1. Ba2Co(SeO3)3 [P-1]: r2SCAN+U K0 40 GPa
2. ThSc2 [R-3m]: r²SCAN K0 54 GPa